Computed values

At the AM05 level, a neutral Sc vacancy in ScAgZn2 (Fm-3m) (32-atom cell, from the pure elements) (remark: doubtful: it includes the strain energy of another functional's geometry) shows a ΔEf of 1.83 eV. At the SevenNet-0 (machine-learned potential) level, a neutral oxygen-site vacancy (site 1 of 4) in orthorhombic ordered Sn0.5Ge0.25Si0.25O2 (Imm2) (36 atoms per supercell, pure elements as reference) shows a ΔEf of 3.74 eV. According to optB88-vdW, a neutral copper-site vacancy (site 2 of 5) in hexagonal NiCu15 (P-6m2) (48-atom supercell, Cu-rich conditions) (remark: doubtful: it includes the strain energy of another functional's geometry) has a ΔEf of 1.14 eV. According to LDA, a neutral Ta vacancy in Cs2TaBr6 (Fm-3m) (36-atom cell, from the pure elements) (remark: doubtful: it includes the strain energy of another functional's geometry) has a ΔEf of 3.62 eV. According to PBEsol, neutral indium on the gallium site in trigonal ordered In0.5Ga0.5F3 (P-31c) (48 atoms per supercell, pure elements as reference) has a ΔEf of 0.70 eV. According to MACE-MPA-0 (machine-learned potential), a neutral magnesium-site vacancy in cubic MgGa12 (Im-3) (52-atom supercell, Mg-rich conditions) (remark: doubtful: the cell's symmetry or starting geometry may have kept it from a lower structure) has a ΔEf of 0.35 eV. According to HSE06, a neutral In vacancy (site 5 of 7) in In7GaAsSb7 (P1) (48-atom cell, from the pure elements) (remark: doubtful: it includes the strain energy of another functional's geometry) has a ΔEf of 3.58 eV. According to HSE06, a neutral calcium-site vacancy in tetragonal CaLa2Pd2 (P4/mbm) (30 atoms per supercell, pure elements as reference) (remark: doubtful: it includes the strain energy of another functional's geometry) has a ΔEf of 0.98 eV. According to r2SCAN, a neutral niobium-site vacancy in tetragonal NbZn2Ga (P4/mmm) (32 atoms per supercell, pure elements as reference) has a ΔEf of 1.63 eV. According to r2SCAN, neutral titanium on the cobalt site in tetragonal Ti2Ta2Co (I4/mmm) (25 atoms per supercell, pure elements as reference) (remark: doubtful) has a ΔEf of 1.22 eV. According to r2SCAN, a neutral nickel-site vacancy in tetragonal V2Ir9Ni (P4/mmm) (48 atoms per supercell, pure elements as reference) has a ΔEf of 1.73 eV. At the r2SCAN level, a neutral Na vacancy (site 2 of 3) in Na5PuO6 (C2/m) (36-atom cell, from the pure elements) (remark: doubtful) shows a ΔEf of 4.31 eV. According to WC, neutral boron at an interstitial site in triclinic Rh2Ga5 (P-1) (28-atom supercell, Ga-rich conditions) (remark: doubtful: it includes the strain energy of another functional's geometry) has a ΔEf of 1.96 eV. At the PBEsol level, a neutral oxygen self-interstitial in rhombohedral MgNi4O8 (R-3m) (26 atoms per supercell, pure elements as reference) shows a ΔEf of 1.22 eV. At the TM level, neutral hydrogen at an interstitial site in monoclinic Hf6ZrN7 (C2/m) (42 atoms per supercell, pure elements as reference) (remark: doubtful: it includes the strain energy of another functional's geometry) shows a ΔEf of 1.15 eV. According to r2SCAN-L, a neutral germanium-site vacancy in rhombohedral Ni4Ga3Ge (R3) (32 atoms per supercell, pure elements as reference) (remark: doubtful: it includes the strain energy of another functional's geometry) has a ΔEf of 1.36 eV. At the PBEsol level, a neutral oxygen-site vacancy (site 4 of 4) in orthorhombic ordered Sn0.75Ge0.25O2 (Pmmm) (24 atoms per supercell, pure elements as reference) shows a ΔEf of 4.11 eV. According to rVV10, neutral selenium on the tin site (site 4 of 4) in trigonal ordered SnS1.5Se0.25Te0.25 (P3m1) (36 atoms per supercell, pure elements as reference) has a ΔEf of 2.09 eV. According to GAM, a neutral Ar interstitial in CsMg2Zn2As3 (P-4m2) (32-atom cell, from the pure elements) (remark: doubtful: it includes the strain energy of another functional's geometry) has a ΔEf of 2.90 eV. According to SevenNet-l3i5 (machine-learned potential), a neutral oxygen-site vacancy in tetragonal K5PdO2I (P4/mmm) (36 atoms per supercell, pure elements as reference) has a ΔEf of 4.17 eV. According to mBEEF, a neutral selenium-site vacancy (site 4 of 5) in monoclinic Hg6SSe5 (Cm) (24 atoms per supercell, pure elements as reference) (remark: doubtful: it includes the strain energy of another functional's geometry) has a ΔEf of 0.96 eV. At the PBEsol level, a neutral chlorine-site vacancy in trigonal Cs2PbCl6 (P-3) (27 atoms per supercell, pure elements as reference) shows a ΔEf of 0.89 eV. According to PBEsol, a neutral Se vacancy (next to 4 Zn) in Cd2Zn3S3Se2 (Imm2) (30-atom cell, from the pure elements) has a ΔEf of 3.47 eV. At the PBEsol level, a neutral indium-site vacancy in rhombohedral ordered In0.25Ga0.75As0.75Sb0.25 (R3m) (32 atoms per supercell, pure elements as reference) shows a ΔEf of 0.48 eV. At the r2SCAN level, a neutral cerium-site vacancy in hexagonal CeRh3B2 (P6/mmm) (36 atoms per supercell, pure elements as reference) (remark: doubtful) shows a ΔEf of 3.11 eV. At the PET-OMAD-S (machine-learned potential) level, a neutral tungsten-site vacancy (8-fold site) in tetragonal Ta5W4Pd (P4/mmm) (40 atoms per supercell, pure elements as reference) shows a ΔEf of 2.81 eV. According to MACE-MPA-0 (machine-learned potential), a neutral hafnium-site vacancy (3-fold site) in monoclinic Hf4SiC2 (P21/m) (28 atoms per supercell, pure elements as reference) has a ΔEf of 4.26 eV. At the HSE06 level, a neutral scandium-site vacancy (site 1 of 3) in triclinic Sc3PTe (P-1) (30 atoms per supercell, pure elements as reference) (remark: doubtful: it includes the strain energy of another functional's geometry) shows a ΔEf of 1.41 eV. According to r2SCAN, a neutral nitrogen-site vacancy (next to 2 In, 2 Sc and 2 Y) in monoclinic YSc4In3N8 (C2/m) (32 atoms per supercell, pure elements as reference) has a ΔEf of 2.84 eV. According to TM, a neutral Sc-on-Al antisite in MgScAlO4 (Imma) (28-atom cell, from the pure elements) (remark: doubtful: it includes the strain energy of another functional's geometry) has a ΔEf of -0.82 eV. At the LDA level, a neutral carbon self-interstitial in tetragonal ordered Si1.5Ge0.5C (P-4m2) (48 atoms per supercell, pure elements as reference) (remark: doubtful: it includes the strain energy of another functional's geometry) shows a ΔEf of 2.64 eV. According to rev-vdW-DF2, a neutral Te vacancy (site 3 of 4) in Cd4Hg3Se3Te4 (Cm) (42-atom cell, from the pure elements) (remark: doubtful: it includes the strain energy of another functional's geometry) has a ΔEf of 0.95 eV.